DFT results

At the r²SCAN level, orthorhombic Sr3Pd3Ga2Sn (Amm2) shows a mean separation ⟨d⟩ between tin and its 6 closest neighbors of 2.900 Å.
At the r2SCAN+SOC level, a neutral Hf monovacancy in hexagonal Hf3Zr3In (P6_3/m) (28-site supercell, all Δμ = 0 relative to the elemental phases) (remark: doubtful: it includes the strain energy of another functional's geometry) shows a formation energy of 2.26 eV.
At the HSE level, rhombohedral Pb3Nb2O8 (R-3m) shows a mean atomic volume of 16.3 A^3/atom.
According to r²SCAN, rhombohedral Ti2RhN (R-3m) has a DOS near E_F (about ±0.2 eV) of 0.769 states/eV per atom and a mean magnitude of the group velocity on the Fermi surface of 3.128 10⁵ m/s.
At the MACE-MPA-0 (machine-learned potential) level, a neutral O vacancy (site 1 of 6) in MgZnSn3O8 (Cm) (26-atom cell, from the pure elements) shows a formation energy of 4.33 eV.
At the GGA-PBEsol level, a (100)-oriented monoclinic KEuPdO3 surface (C2/m) (film thickness 18.9 Å) shows a magnetization M of 1.00 μB per atom.
According to GGA-PBEsol, cubic Ra2LaOsO6 (Fm-3m) (remark: not the ground state) has a wavenumber of the lowest-lying optical phonon at the Brillouin zone centre (negative if imaginary) of 39.55 1/cm.
According to optB86b-vdW, a Sb-on-Bi substitution in orthorhombic Sc4ZrNi2Bi (Fmmm) (1 in every 4 substituted) has a DOS near E_F (about ±0.4 eV) of 1.117 states/eV per atom.